Simulation summary

Task: estimate the DFT-HSE06 result for a (100)-oriented surface of Cs2Sb (No. 62) (16.0-Å-thick slab) (remark: doubtful: it includes the strain energy of another functional's geometry).
Answer: E_surf 0.16 J/m²

Task: estimate the DFT-r2SCAN result for a (110)-oriented surface of Rh8Ti (No. 139) (17.1-Å-thick slab).
Answer: E_surf 2.42 J/m²

Q: What does HISS+SOC give for the (001) surface of CuSn2 (Pnma) (5.9 Å film) (remark: doubtful: it includes the strain energy of another functional's geometry)?
A: The E_surf is 0.38 J/m².

Q: What does DFT-r2SCAN give for a (11-20)-oriented surface of Hg2NaKBr6 (No. 148) (7.1-Å-thick slab) (remark: doubtful: the cells may differ in a second way, such as a distortion that only some of them made, so their differences needn't come from the stated change)?
A: The E_surf is 0.08 J/m².

Task: estimate the r²SCAN+rVV10 result for the (001) surface of CsYbI3 (Pnma) (8.3 Å film) (remark: doubtful: it includes the strain energy of another functional's geometry).
Answer: E_surf 0.26 J/m²

Task: estimate the mBEEF result for the (11-20) surface of CuGaTe2 (P3m1) (8.5 Å film) (remark: doubtful: it includes the strain energy of another functional's geometry).
Answer: E_surf 0.21 J/m²

Q: What does HSEsol give for the (100) surface of CsLiMgS2 (I-4m2) (4.2 Å film) (remark: doubtful: it includes the strain energy of another functional's geometry)?
A: The E_surf is 0.44 J/m².

Task: estimate the HSE12 result for a (100)-oriented surface of RuV7 (No. 139) (6.3-Å-thick slab) (remark: doubtful: it includes the strain energy of another functional's geometry).
Answer: E_surf 3.11 J/m²

Task: estimate the DFT-HSE06 result for a (010)-oriented surface of GaCd2CuS4 (No. 8) (3.9-Å-thick slab).
Answer: E_surf 0.24 J/m²

Task: estimate the DFT-PBEsol result for a (010)-oriented surface of Rh3Fe2Cr (No. 65) (5.6-Å-thick slab) (remark: doubtful).
Answer: E_surf 2.81 J/m²

Task: estimate the DFT-r2SCAN result for the (110) surface of Y3ScAl4 (P4/mmm) (9.9 Å film).
Answer: E_surf 1.15 J/m²

Task: estimate the DFT-PBEsol result for a (11-20)-oriented surface of NiPt2Co (No. 166) (6.7-Å-thick slab).
Answer: E_surf 2.41 J/m²

Q: What does DFT-HSE06 give for a (11-20)-oriented surface of Al2InB2As5 (No. 160) (3.8-Å-thick slab) (remark: doubtful: it includes the strain energy of another functional's geometry)?
A: The E_surf is 0.35 J/m².

Q: What does DFT-r2SCAN give for a (100)-oriented surface of PdSrP (No. 109) (10.5-Å-thick slab)?
A: The E_surf is 1.10 J/m².

Task: estimate the rev-vdW-DF2 result for a (010)-oriented surface of AgH3NBr (No. 11) (11.8-Å-thick slab) (remark: doubtful: it includes the strain energy of another functional's geometry).
Answer: E_surf 0.18 J/m²

Task: estimate the r²SCAN+rVV10 result for a (100)-oriented surface of Al5NiCo2 (No. 107) (7.9-Å-thick slab).
Answer: E_surf 1.78 J/m²

Q: What does DFT-HSE06 give for a (100)-oriented surface of vanadium digermanide (No. 139) (6.5-Å-thick slab) (remark: doubtful: it includes the strain energy of another functional's geometry)?
A: The E_surf is 1.81 J/m².

Task: estimate the DFT-r2SCAN result for a (11-20)-oriented surface of pilsenite (Bi4Te3) (4.5-Å-thick slab) (remark: doubtful: it includes the strain energy of another functional's geometry).
Answer: E_surf 0.30 J/m²

Task: estimate the PET-OMat-S (machine-learned potential) result for the (11-20) surface of WMo2Ru3 (P-6m2) (5.5 Å film).
Answer: E_surf 2.59 J/m²

Q: What does HSEsol give for a (100)-oriented surface of Al4CuPt (No. 12) (13.4-Å-thick slab) (remark: doubtful: it includes the strain energy of another functional's geometry)?
A: The E_surf is 1.43 J/m².

Task: estimate the PET-OMat-S (machine-learned potential) result for a (10-10)-oriented surface of AlPd3Sc2 (No. 164) (7.8-Å-thick slab).
Answer: E_surf 1.28 J/m²

Task: estimate the MACE-MPA-0 (machine-learned potential) result for a (100)-oriented surface of Co2YSi2 (No. 139) (7.7-Å-thick slab).
Answer: E_surf 1.98 J/m²

Task: estimate the rev-vdW-DF2 result for a (001)-oriented surface of Rh3Ti2 (No. 139) (22.4-Å-thick slab) (remark: doubtful: it includes the strain energy of another functional's geometry).
Answer: E_surf 1.90 J/m²

Q: What does DFT-r2SCAN give for a (100)-oriented surface of CuPt2Hf (No. 139) (4.0-Å-thick slab)?
A: The E_surf is 2.24 J/m².